| formula | space group | system | method | remark | result |
|---|---|---|---|---|---|
| BaTlAs | #156 | Tl-site Cd (Cd_Tl), 1/9 substitution | r2SCAN+D3(BJ) | - | computed highest occupied to lowest unoccupied eigenvalue gap 0.000 eV |
| Al2S3 | - | 2D slab | r2SCAN meta-GGA | - | EA 3.56 eV |
| ZrNbAlC | P-3m1 | (11-20) surface, 8.0 Å film | MVS | - | density of states N(E) averaged over approximately EF ± 0.2 eV 0.564 states/eV per atom |
| Ga3Al3PAs5 | P1 | neutral Ga vacancy (site 2 of 3), 24-atom cell, from the pure elements | HSE06 hybrid DFT | doubtful: it includes the strain energy of another functional's geometry | energy of formation 4.14 eV |